First-principles data

1. (100) Ga₂MoTi₃ surface in Cmmm, orthorhombic, 8.5 Å slab: DFT (r2SCAN) WF 4.53 eV
2. (112̄0) dihafnium sulfide surface in P6₃/mmc, hexagonal, 6.7 Å slab: DFT (r2SCAN) WF 3.43 eV
3. (110) PdLaSi surface in I4₁md, tetragonal, 12.0 Å slab: DFT-PBEsol WF 3.62 eV
4. Cu₄Mg₂Ca, film with its surfaces parallel to the (100) planes, approximately 13 Å thick, indexed in the unit cell of the ordered structure: DFT-PBEsol WF 4.05 eV
5. (010) Cr₂Y₂C₃ surface in C2/m, monoclinic, 8.4 Å slab: rMS-RPBEl WF 3.24 eV
6. (101) Ga₄V₂Hf surface in I4/mmm, tetragonal, 8.0 Å slab: HSEsol WF 4.68 eV
7. ZrTiN2 in I41/amd, (001) surface, 8.8 Å film: DFT (r2SCAN) WF 2.15 eV
8. Pb₃Yb, film with its surfaces parallel to the (111) planes, ca. 8 Å thick: DFT (r2SCAN) WF 3.74 eV
9. ZrRuCoGa in F-43m, (110) surface, 8.6 Å film: hybrid DFT (HSE06) WF 3.99 eV
10. (112̄0) IrCr surface in P6̄m2, hexagonal, 9.3 Å slab: hybrid DFT (HSE06) WF 4.71 eV
11. (101̄0) CuPd₆Ba₂P surface in R3̄m, rhombohedral, 7.8 Å slab: HISS WF 3.54 eV
12. Ru2Si in C2/m, (001) surface, 21.7 Å film: DFT (r2SCAN) WF 4.59 eV
13. (110) CuIrTi₄ surface in P4/mmm, tetragonal, 4.2 Å slab: r2SCAN+SOC WF 4.13 eV
14. In4GeS3 in Pmmn, (100) surface, 8.3 Å film: DFT-PBEsol WF 4.03 eV
15. NbSe₅ in Cmcm, orthorhombic, 2D sheet, layer count 3: BEEF-vdW (remark: doubtful) WF 4.54 eV
16. (110) Mg₄Sr surface in I4/m, tetragonal, 5.1 Å slab: DFT (r2SCAN) WF 3.69 eV
17. (010) Al₆CuCo₅ surface in Cmmm, orthorhombic, 12.1 Å slab: DFT-PBEsol WF 4.78 eV
18. Sc2ZrPd in P4/mmm, (110) surface, 9.3 Å film: HISS WF 3.43 eV
19. NiCuZnAl in F-43m, (110) surface, 6.1 Å film: DFT-PBEsol WF 4.81 eV
20. La3Cu in Imm2, (100) surface, 9.0 Å film: DFT (r2SCAN) WF 2.85 eV
21. (001) cobalt monogermanide surface in Pnma, orthorhombic, 6.0 Å slab: r2SCAN+rVV10 WF 4.78 eV
22. (101) Ta₂La₃N₆ surface in I4/mmm, tetragonal, 11.9 Å slab: r2SCAN+SOC WF 2.44 eV
23. Ag₃Au₂, film with its surfaces parallel to the (100) planes, ca. 10 Å thick: hybrid DFT (HSE06) WF 4.64 eV
24. (100) α-VSr₂O₄ surface, 9.4 Å slab: DFT-PBEsol WF 2.43 eV
25. (101̄0) Al₃AuY₃Si₂ surface in P6̄2m, hexagonal, 12.0 Å slab: DFT-PBEsol WF 2.94 eV
26. (101) L10 CuAu surface in P4/mmm, tetragonal, 6.6 Å slab: WC WF 5.14 eV
27. TiTe4, (110) film, about 14 Å thick, with S for the outermost Te: DFT (LDA) WF 4.92 eV
28. Zr2ZnN in Cmcm, (001) surface, 6.6 Å film: DFT-PBEsol WF 3.53 eV
29. Al₂NiIr₂Ru₃, film with its surfaces parallel to the (110) planes, thickness t ≈ 8 Å (ordered-cell indices), Ga substitution at the outermost Al sites: vdW-DF-cx WF 5.17 eV
30. HfZn2Ga2 in Cmcm, (110) surface, 7.6 Å film: r2SCAN+rVV10+SOC WF 4.08 eV
31. (110) Ru₃WTi₄ surface in P4/mmm, tetragonal, 6.5 Å slab: DFT-PBEsol WF 4.68 eV
32. Au3AgIn5 in I-4m2, (100) surface, 4.6 Å film: hybrid DFT (HSE06) (remark: doubtful) WF 4.22 eV